DFT results

compound & case & method & remark & dissociation energy at 0 K [eV] \\
\hline
the gas-phase dissociation SnH2(vinyl) → SnH2 + C2H3 & - & CCSD(T)//ωB97X-D3(BJ) & not checked against measurements & 2.06 \\
gas-phase dissociation AlH(nPr) → Al(nPr) + H & - & B2GP-PLYP-D3(BJ)//ωB97X-D3(BJ) & not checked against measurements & 1.99 \\
gas-phase dissociation BF3(SMe2) → BF2(SMe2) + F & - & CCSD(T)//ωB97X-D3(BJ) & not checked against measurements & 7.22 \\
the gas-phase dissociation Mg(tBu)Cl → Mg(tBu) + Cl & - & ωB97M-V//ωB97X-D3(BJ) & not checked against measurements & 4.84 \\
gas-phase dissociation TiEtCl3 → TiEtCl2 + Cl & - & ωB97M-V//ωB97X-D3(BJ) & not checked against measurements & 4.07 \\
gas-phase dissociation NEtMe2 → NMe2 + C2H5 & parent molecule: ethyldimethylamine & PBE0-D3(BJ)//ωB97X-D3(BJ) & not checked against measurements & 3.10 \\
gas-phase dissociation HfI(NMe2) → HfI + NMe2 & - & r²SCAN-D4//ωB97X-D3(BJ) & not checked against measurements & 4.14 \\
reaction ZnH(SiH$_3$)(g) → Zn(SiH$_3$)(g) + H(g) & - & B2GP-PLYP-D3(BJ)//ωB97X-D3(BJ) & not checked against measurements & 3.12 \\